DFT results

## Al1 Ga1 O3 (#148)
DFT-PBE results
length of lattice vector a: 4.934 Å
lattice parameter c: 13.41 Å
density: 5.099 g cm⁻³
mean nearest-neighbour (NN) spacing: 1.901 Å
shortest Ga–neighbor distance in the first coordination shell: 1.935 Å
largest Ga–ligand distance in the first coordination shell: 2.130 Å

## Co6 Mo1 Nb1 (#187), pressurized to 2.5 GPa
DFT-PBEsol results
length of lattice vector a: 5.049 Å
lattice parameter c: 4.043 Å
density: 10.09 g cm⁻³
mean nearest-neighbour (NN) spacing: 2.444 Å

## K2NaCr3F12 (R-3m)
PBE+U results
length of lattice vector a: 7.474 Å
lattice parameter c: 17.99 Å

## Al3 Co1 Ta1 Ti1 (#38), (010) plane strained biaxially by +0.75%
DFT-r2SCAN results
length of lattice vector a: 3.977 Å
length of lattice vector b: 3.655 Å
lattice parameter c: 12.23 Å
density: 6.886 g cm⁻³
mean nearest-neighbour (NN) spacing: 2.634 Å
shortest Ta–neighbor distance in the first coordination shell: 2.723 Å

## Ge1 Si1 Sn1 (#156)
DFT-r2SCAN results
length of lattice vector a: 4.173 Å
lattice parameter c: 10.24 Å
density: 4.717 g cm⁻³
mean nearest-neighbour (NN) spacing: 2.516 Å
shortest Ge–neighbor distance in the first coordination shell: 2.409 Å
largest Ge–ligand distance in the first coordination shell: 2.638 Å

## Eu2 P5 Pd3 (#72)
PBE+U results
length of lattice vector a: 9.858 Å
length of lattice vector b: 11.66 Å
lattice parameter c: 6.317 Å

## Co1 Ge4 Ni7 Si4 (#6), (010) plane strained biaxially by -1%
DFT-r2SCAN results
length of lattice vector a: 5.129 Å
length of lattice vector b: 3.416 Å
lattice parameter c: 11.36 Å
density: 7.283 g cm⁻³
mean nearest-neighbour (NN) spacing: 2.285 Å
shortest Si–neighbor distance in the first coordination shell: 2.236 Å

## La1 P2 Pd2 (#139)
DFT-PBEsol results
length of lattice vector a: 4.156 Å
lattice parameter c: 9.889 Å
density: 8.042 g cm⁻³
mean nearest-neighbour (NN) spacing: 2.523 Å
shortest Pd–neighbor distance in the first coordination shell: 2.474 Å
largest Pd–ligand distance in the first coordination shell: 2.474 Å
experiment: a = 4.188, c = 9.857 Å (ThCr2Si2 type, X-ray powder diffraction)

## Br6 Cs2 Se1 (#225), uniaxially strained by -2.4% along [111]
DFT-PBEsol results
length of lattice vector a: 10.64 Å
density: 4.553 g cm⁻³
mean nearest-neighbour (NN) spacing: 2.830 Å
shortest Br–neighbor distance in the first coordination shell: 2.576 Å
largest Br–ligand distance in the first coordination shell: 2.576 Å
average Poisson strain: 0.613 %

## Al1 B3 N2 P2 (#156), pressurized to 1 GPa
DFT-PBE results
length of lattice vector a: 2.720 Å
lattice parameter c: 12.51 Å
density: 3.094 g cm⁻³
mean nearest-neighbour (NN) spacing: 1.742 Å

## Mg1 O3 Zn2 (#186)
DFT-PBEsol results
length of lattice vector a: 3.256 Å
lattice parameter c: 15.50 Å
density: 4.739 g cm⁻³
mean nearest-neighbour (NN) spacing: 1.973 Å

## Cu2CdSnO4 (C2/m), +2% biaxial strain in the (001) plane
DFT-PBEsol results
length of lattice vector a: 12.00 Å
length of lattice vector b: 3.324 Å
lattice parameter c: 5.825 Å
density: 6.186 g cm⁻³
mean nearest-neighbour (NN) spacing: 1.929 Å
shortest O–neighbor distance in the first coordination shell: 1.846 Å